First-principles data

tetragonal lead cadmium telluride (Pb4CdTe5) in I4/mmm by PET-OMAD-S (machine-learned potential) → arithmetic mean of the Voigt and Reuss shear moduli 20.29 GPa, aggregate Young's modulus Y (VRH) 52.37 GPa, elastic modulus C11 67.70 GPa, elastic modulus C12 46.94 GPa, elastic modulus C13 9.14 GPa, elastic modulus C33 109.5 GPa
chalcopyrite AgGaS2 in I-42d, +3.6% biaxial strain in the (100) plane, other dimensions held by HSE06 hybrid DFT → electron effective mass 0.18 m_e